First-principles data

formula, system, theory, remark, Hf 4f7/2 chemical shift referenced to the substrate's own Hf 4f7/2 line [eV], initial-state contribution to the Hf 4f7/2 core-level shift relative to the substrate peak [eV], ΔBE_final(Hf 4f7/2) vs. substrate peak [eV]
bare (001) surface of monoclinic HfO2, "surface Hf atom (bonded to 6 O and H; 1.2 Å below the adsorbate-free surface's top heavy atom) beside intact adsorbed SiH4, adsorbate coverage of 0.95 per nm²", r²SCAN ΔSCF on r²SCAN+rVV10 geometries, "its lab check passed, but had no case like this; the surface is metastable, as it has a lower form; at best metastable, as a reacted form is lower; a bond of the surface opens; less sure for a transition metal in a compound", 0.08, -0.04, 0.12